First-principles data

Calculations on monoclinic (P21/c) ZrO2 with Ge on 6.25% of the cation sites (clamped to the polar phase's (001) plane at -3% biaxial strain, in its own lowest orientation, one quasi-random Zr30Ge2O64 cell) with r2SCAN+rVV10 yield a Bader charge of Ge (average) of 2.54 e, a Bader charge of Zr (average) of 2.67 e and a Bader charge of O (average) of -1.33 e. With DFT-r2SCAN, we obtain for B on Ge's site next to interstitial H in diamond-cubic Ge (space group Fd-3m) (at the measured lattice, charge 0, C3v symmetry, local vibrational mode: the highest of 4, mainly a stretch of B-H) a mode kinetic energy fraction on the defect H of 0.97, a mode kinetic energy fraction on the defect B of 0.03 and an angle between ⟨111⟩ and the displacement of the defect H atom of 0 °.